{"formula": "Nb3V", "sg": "Cmcm", "xc": "r2SCAN", "a-axis length [angstrom]": 8.834, "b-axis length [angstrom]": 9.398, "c lattice constant [angstrom]": 3.249, "density ρ [g/cm³]": 8.117, "mean nearest-neighbour (NN) spacing [angstrom]": 2.716, "shortest V–neighbor distance in the first coordination shell [angstrom]": 2.690}
{"formula": "TiMo3Se5Te3", "sg": "Cm, monoclinic", "xc": "r2SCAN+D3(BJ)", "a-axis length [angstrom]": 27.75, "b-axis length [angstrom]": 3.335, "c lattice constant [angstrom]": 5.999, "density ρ [g/cm³]": 6.802, "mean nearest-neighbour (NN) spacing [angstrom]": 2.579, "∠(a, c) of the conventional cell [degrees]": 101.8}
{"formula": "PbGeAs2", "sg": "I-42d, tetragonal", "xc": "r2SCAN", "a-axis length [angstrom]": 6.997, "c lattice constant [angstrom]": 8.676, "density ρ [g/cm³]": 6.719, "mean nearest-neighbour (NN) spacing [angstrom]": 2.577}
{"formula": "Cd2SeTe", "sg": "P3m1, trigonal", "xc": "r2SCAN", "a-axis length [angstrom]": 4.490, "c lattice constant [angstrom]": 29.35, "density ρ [g/cm³]": 5.592, "mean nearest-neighbour (NN) spacing [angstrom]": 2.713}
{"formula": "AuAgCl6", "sg": "P312, trigonal", "case": "(0001)-plane biaxial strain: +1.5%", "xc": "HSE06", "a-axis length [angstrom]": 6.342, "c lattice constant [angstrom]": 5.835, "density ρ [g/cm³]": 4.228, "mean nearest-neighbour (NN) spacing [angstrom]": 2.389, "shortest Cl–neighbor distance in the first coordination shell [angstrom]": 2.338, "longest Cl bond length in the first coordination shell [angstrom]": 2.747}
{"formula": "Ti4C3O", "sg": "Cmmm", "xc": "r2SCAN", "a-axis length [angstrom]": 6.122, "b-axis length [angstrom]": 8.617, "c lattice constant [angstrom]": 3.038, "density ρ [g/cm³]": 5.045, "mean nearest-neighbour (NN) spacing [angstrom]": 2.133}
{"formula": "Sc4SbTe4", "sg": "C2/m, monoclinic", "case": "uniaxial [001] strain of +1%", "xc": "r2SCAN", "a-axis length [angstrom]": 13.83, "b-axis length [angstrom]": 4.130, "c lattice constant [angstrom]": 10.29, "density ρ [g/cm³]": 5.321, "mean nearest-neighbour (NN) spacing [angstrom]": 2.918, "shortest Te–neighbor distance in the first coordination shell [angstrom]": 2.908}
{"formula": "In2GaSb3", "sg": "C2/m, monoclinic", "xc": "PBEsol", "a-axis length [angstrom]": 6.229, "b-axis length [angstrom]": 5.907, "c lattice constant [angstrom]": 16.81, "density ρ [g/cm³]": 7.141, "mean nearest-neighbour (NN) spacing [angstrom]": 2.929, "∠(a, c) of the conventional cell [degrees]": 90.81}
{"formula": "La2NiCu", "sg": "P21/m", "xc": "r2SCAN", "a-axis length [angstrom]": 5.957, "b-axis length [angstrom]": 4.469, "c lattice constant [angstrom]": 7.668, "density ρ [g/cm³]": 6.907, "mean nearest-neighbour (NN) spacing [angstrom]": 2.771, "∠(a, c) of the conventional cell [degrees]": 109.5}
{"formula": "Mg2PdO4", "sg": "Cmmm", "xc": "HSE06", "a-axis length [angstrom]": 5.956, "b-axis length [angstrom]": 8.470, "c lattice constant [angstrom]": 2.992, "density ρ [g/cm³]": 4.819, "mean nearest-neighbour (NN) spacing [angstrom]": 2.024}
{"formula": "AgAuN2O6", "sg": "P2", "xc": "PBEsol", "a-axis length [angstrom]": 4.080, "b-axis length [angstrom]": 4.823, "c lattice constant [angstrom]": 6.709, "density ρ [g/cm³]": 5.402, "mean nearest-neighbour (NN) spacing [angstrom]": 1.465, "∠(a, c) of the conventional cell [degrees]": 93.31}
{"formula": "C10H22MgN4O16P4", "sg": "P-1", "case": "at 8 GPa", "xc": "rVV10", "a-axis length [angstrom]": 6.691, "b-axis length [angstrom]": 8.332, "c lattice constant [angstrom]": 8.605, "density ρ [g/cm³]": 2.281, "mean nearest-neighbour (NN) spacing [angstrom]": 1.181, "shortest O–neighbor distance in the first coordination shell [angstrom]": 0.984}